Computed values

At the r2SCAN+U, at the excited state's structure level, Cs2NaGdHF5 (Amm2) (site: Gd1) shows a depth of the Ce³⁺ 5d level below the conduction band minimum of 1.19 eV.
At the PBEsol, at the excited state's structure level, KYSiS₄ (P2₁) shows a depth of the Ce³⁺ 5d level below the conduction band minimum of 0.55 eV.
According to r2SCAN+U, at the excited state's structure, LaMgSiO₄F (C2/c) has a depth of the Ce³⁺ 5d level below the conduction band minimum of 1.20 eV.
According to r2SCAN+U, at the excited state's structure, LaAlBr₆ (P1̄) has a depth of the Ce³⁺ 5d level below the conduction band minimum of 0.75 eV.
At the r2SCAN+U, at the excited state's structure level, BaGd₄Si₃O₁₃ (P6₃) (site: Gd1) shows a depth of the Ce³⁺ 5d level below the conduction band minimum of 0.89 eV.
According to PBEsol, at the excited state's structure, BaSrLaAlO₅ (Ima2) has a depth of the Ce³⁺ 5d level below the conduction band minimum of 0.71 eV.
At the PBEsol, at the excited state's structure level, Ca₃Gd₉Al₁₃Si₇O₄₄N₄ (C2) shows a depth of the Ce³⁺ 5d level below the conduction band minimum of 0.65 eV.
At the PBEsol, at the excited state's structure level, monoclinic yttrium borate shows a depth of the Ce³⁺ 5d level below the conduction band minimum of 0.96 eV.
At the PBEsol, at the excited state's structure level, LaYB₂O₆ (P1̄) (site: La1) shows a depth of the Ce³⁺ 5d level below the conduction band minimum of 0.74 eV.
At the r2SCAN+U, at the excited state's structure level, LaLuSiO5 (P21/c) shows a depth of the Ce³⁺ 5d level below the conduction band minimum of 0.61 eV.